First-principles data

trigonal PtIrBaO₆ (space group P312, #149), under biaxial strain of -0.5% in the (0001) plane; OFR2; density of states within about 0.2 eV of the Fermi level: 0.362 states/eV per atom; spin polarisation near the Fermi level: -0.58 %; largest spin moment on one atom: 1.151 μB; energy relative to the unstrained cell: 0.410 meV/atom; mean in-plane stress, positive in tension: -0.932 GPa
orthorhombic IrB₂ (iridium diboride) (space group Pmmn, #59); DFT-r2SCAN; density of states within about 0.2 eV of the Fermi level: 0.261 states/eV per atom
monoclinic Bi₄P₃Se (space group Pm, #6); DFT-PBEsol; density of states within about 0.2 eV of the Fermi level: 0.360 states/eV per atom
Au4Si (space group I4/m); DFT-HSE06; density of states within about 0.2 eV of the Fermi level: 0.215 states/eV per atom
Zr2MnIr2NiAl2 (space group P-4m2); r2SCAN-L; density of states within about 0.2 eV of the Fermi level: 0.489 states/eV per atom
orthorhombic Ga₂ZnCu (space group Cmcm, #63); HSE12+SOC; density of states within about 0.2 eV of the Fermi level: 0.239 states/eV per atom
rhombohedral Al₃CuRh₄ (space group R3̄m, #166); TASK; density of states within about 0.2 eV of the Fermi level: 0.328 states/eV per atom
TiSnTaS6 (space group R3), +1.6% biaxial strain in the (0001) plane; DFT-r2SCAN; density of states within about 0.2 eV of the Fermi level: 0.204 states/eV per atom
tetragonal Ag₈Ta (space group I4/mmm, #139); DFT-PBEsol; density of states within about 0.2 eV of the Fermi level: 0.613 states/eV per atom
tetragonal AlPt₂Ti (space group P4/mmm, #123); DFT-PBEsol; density of states within about 0.2 eV of the Fermi level: 0.671 states/eV per atom; mean Fermi velocity: 3.794 10⁵ m/s; Poisson's ratio (Hill average): 0.332; longitudinal speed of sound in a polycrystal: 4.901 km/s; transverse speed of sound in a polycrystal: 2.461 km/s; elastic Debye temperature: 336.5 K
monoclinic PtTe₂ (platinum ditelluride) (space group P2₁/c, #14); optB88-vdW; density of states within about 0.2 eV of the Fermi level: 0.473 states/eV per atom
Ti2PBi (space group P63/mmc), on the lattice of Ti2PSb; DFT-r2SCAN; density of states within about 0.2 eV of the Fermi level: 0.353 states/eV per atom
tetragonal GaCuPd₂ (space group P4/mmm, #123), under biaxial strain of +0.8% in the (001) plane; DFT (LDA); density of states within about 0.2 eV of the Fermi level: 0.192 states/eV per atom; mean Fermi velocity: 6.202 10⁵ m/s
trigonal Ga₆Au₃Pd (space group P3m1, #156), at p = 4 GPa; DFT (LDA); density of states within about 0.2 eV of the Fermi level: 0.303 states/eV per atom
trigonal PdCo₅ (space group P3̄m1, #164); DFT-PBEsol; density of states within about 0.2 eV of the Fermi level: 1.091 states/eV per atom; spin polarisation near the Fermi level: -70.77 %; largest spin moment on one atom: 1.719 μB
tetragonal Ga₄CuNi₂Pt (space group P4mm, #99); DFT-r2SCAN; density of states within about 0.2 eV of the Fermi level: 0.335 states/eV per atom
Ti2TaSn (space group P42/mmc), +2% biaxial strain in the (001) plane; r2SCAN+SOC; density of states within about 0.2 eV of the Fermi level: 1.547 states/eV per atom; energy relative to the unstrained cell: 12.05 meV/atom; mean in-plane stress, positive in tension: 5.003 GPa
orthorhombic Co₃PtB₂ (space group Fmm2, #42); DFT-PBEsol; density of states within about 0.2 eV of the Fermi level: 1.121 states/eV per atom; spin polarisation near the Fermi level: -54.11 %; largest spin moment on one atom: 0.926 μB
BaVS3 (space group Pm-3m), at 4 GPa; DFT-PBEsol; density of states within about 0.2 eV of the Fermi level: 0.518 states/eV per atom; spin polarisation near the Fermi level: 16.68 %
tetragonal MoHf₇ (space group I4/mmm, #139), in the unit cell of Ta₇Mo; DFT-PBEsol; density of states within about 0.2 eV of the Fermi level: 1.232 states/eV per atom
tetragonal Mo₂B (dimolybdenum boride) (space group I4/mcm, #140), in the unit cell of Mn₂B; DFT-PBEsol; density of states within about 0.2 eV of the Fermi level: 0.479 states/eV per atom
tetragonal PdFr₂F₅ (space group P4/mmm, #123), under biaxial strain of -1% in the (001) plane; DFT-r2SCAN; density of states within about 0.2 eV of the Fermi level: 0.074 states/eV per atom; energy relative to the unstrained cell: 0.962 meV/atom; mean in-plane stress, positive in tension: -0.381 GPa
NbAl8 (space group I4/mmm); DFT-HSE06; density of states within about 0.2 eV of the Fermi level: 0.460 states/eV per atom; elastic constant C11: 85.98 GPa; elastic constant C12: 123.9 GPa; elastic constant C13: 75.59 GPa; elastic constant C33: 157.7 GPa; elastic constant C44: 3.35 GPa
monoclinic MoNbTaS₆ (space group Cm, #8); SCAN (remark: doubtful); density of states within about 0.2 eV of the Fermi level: 0.240 states/eV per atom
MnFe2Pt2Pd (space group P4/mmm), on the lattice of MnFe2Pt2Ni; DFT-PBEsol; density of states within about 0.2 eV of the Fermi level: 0.879 states/eV per atom; spin polarisation near the Fermi level: -10.71 %; largest spin moment on one atom: 3.271 μB
hexagonal CuLaGe (space group P6₃/mmc, #194), in the unit cell of YbCuGe; DFT-PBEsol; density of states within about 0.2 eV of the Fermi level: 0.568 states/eV per atom
K2Cu (space group P6/mmm); DFT-r2SCAN; density of states within about 0.2 eV of the Fermi level: 0.393 states/eV per atom; mean Fermi velocity: 6.408 10⁵ m/s; elastic constant C11: 10.51 GPa; elastic constant C12: 16.81 GPa; elastic constant C13: 1.67 GPa; elastic constant C33: 21.77 GPa
tetragonal AlFe₂Ta (space group P4/mmm, #123), in the unit cell of VFe₂Al; DFT-PBEsol; density of states within about 0.2 eV of the Fermi level: 0.365 states/eV per atom; mean Fermi velocity: 2.673 10⁵ m/s
orthorhombic SnHgS (space group Cmcm, #63), at p = 0.5 GPa; MS-B86bl; density of states within about 0.2 eV of the Fermi level: 0.081 states/eV per atom
trigonal Ni₂PtRu₆ (space group P3̄m1, #164), at p = 3 GPa; r2SCAN+SOC; density of states within about 0.2 eV of the Fermi level: 1.220 states/eV per atom
NiAu4 (space group I4/mmm); LDA (VWN); density of states within about 0.2 eV of the Fermi level: 0.491 states/eV per atom
CdHg4Se2Te3 (space group C2/m), at 3 GPa; DFT-PBEsol; density of states within about 0.2 eV of the Fermi level: 0.477 states/eV per atom